{"formula": "GaAs (F-43m) with Pb replacing 3.12% of the Ga atoms (6.9×10²⁰ cm⁻³)", "case": "neutral dopants in a periodic supercell, undoped r2SCAN lattice parameters, without SOC", "xc": "TASK on r2SCAN geometries", "remark": "not checked against measurements", "conduction band energy at the L point with respect to the CBM in the pristine host [eV]": 0.337}